{"formula": "C10H8CdN6Se2", "sg": "P21/c", "xc": "r²SCAN+rVV10", "cadmium 4d occupation number per atom": 10, "mean energy of the filled cadmium 4d states measured from the valence band edge [eV]": -7.17, "carbon 2p occupation number per atom": 2.5, "mean energy of the filled carbon 2p states measured from the valence band edge [eV]": -5.24, "nitrogen 2p occupation number per atom": 3.6, "mean energy of the filled nitrogen 2p states measured from the valence band edge [eV]": -4.05}